Simulation summary

compound; symmetry; functional; elastic stiffness coefficient c13 [GPa]; elastic stiffness coefficient c33 [GPa]; elastic stiffness coefficient c44 [GPa]; Hill-averaged Poisson ratio; polycrystalline longitudinal elastic wave velocity vl [km s⁻¹]; transverse sound velocity vt of the polycrystalline aggregate [km s⁻¹]
hexagonal NbP (niobium phosphide); No. 187; GGA-PBEsol; 157.8; 414.1; 199.7; 0.249; 7.387; 4.272